DFT results

Crystal  Case  Method  Remark  Isotropic ³¹P hyperfine coupling a [MHz]  Axial ³¹P hyperfine coupling b (A∥ = a + 2b) [MHz]
GaP  gallium-site manganese, charge 0, spin 2, about C3v symmetry, nucleus: P with 4 Ga at 2.36 Å, 5.98 Å from the atom with the most spin, mean of 3 alike  PBEsol on HSE06 geometries  the isotropic part lacks core polarization; in a test radical the isotropic part was over 25% off the all-electron value  3.04  -1.38